Relaxed structures from a DFT study of the aqueous oxidation of the Si-Si bond of SiH(OSiH3)2-SiH3 (a cluster model of silicon's native oxide) by H2O2 with HF; 3 further explicit waters, its parts already together, one-step oxidation

They can include metastable forms and fragments. Learned potentials proposed many of the starting structures.

The reactants' complex (1 F, 19 H, 7 O and 4 Si atoms, singlet), relaxed in B3LYP-D4 in a continuum of water:
31
pbc="F F F"
Si -1.28 1.633 1.713
O -1.464 0.699 0.347
Si -0.94 0.624 -1.22
O 0.711 0.586 -1.24
Si 2.033 1.594 -1.296
Si -1.746 2.482 -2.411
O -0.253 -2.766 1.617
O 0.072 -3.613 0.497
F 3.48 -1.189 0.821
O 1.416 -0.653 1.958
O 1.671 -2.154 -1.089
O -2.669 -1.796 1.046
H -2.38 2.624 1.756
H 0.023 2.333 1.662
H -1.357 0.737 2.885
H -1.399 -0.683 -1.735
H 3.103 0.885 -2.029
H 2.469 1.912 0.08
H 1.649 2.837 -2.006
H -1.389 3.731 -1.689
H -1.162 2.523 -3.777
H -3.226 2.391 -2.514
H 0.643 -3.027 -0.08
H 2.634 -0.951 1.338
H -1.173 -2.438 1.393
H 0.795 -1.42 1.831
H 1.51 -0.544 2.916
H 1.277 -1.276 -1.253
H 2.45 -1.951 -0.534
H -2.412 -0.906 0.733
H -3.085 -2.222 0.28

The products' complex (1 F, 19 H, 7 O and 4 Si atoms, singlet), relaxed in B3LYP-D4 in a continuum of water:
31
pbc="F F F"
Si 1.969 -1.021 -2.57
O 1.637 -0.261 -1.132
Si 1.234 1.183 -0.483
O 1.197 0.995 1.138
Si 2.136 0.544 2.432
Si -1.399 2.407 -1.817
O -1.596 0.834 2.083
O -0.25 1.608 -0.951
F -3.174 0.123 -0.058
O -1.943 -1.564 -1.246
O 0.062 -2.366 0.302
O -0.963 -1.755 2.751
H 0.708 -1.198 -3.327
H 2.92 -0.199 -3.356
H 2.563 -2.335 -2.246
H 2.222 2.2 -0.866
H 1.323 0.74 3.65
H 3.349 1.393 2.476
H 2.521 -0.879 2.288
H -2.098 1.445 -2.698
H -2.354 3.041 -0.882
H -0.745 3.45 -2.644
H -0.733 1.071 1.699
H -1.211 -0.806 2.614
H -2.171 0.656 1.309
H -2.642 -0.591 -0.578
H -1.553 -1.195 -2.054
H 0.768 -1.729 0.102
H -1.171 -1.874 -0.682
H -0.231 -2.155 1.226
H -0.373 -1.759 3.52
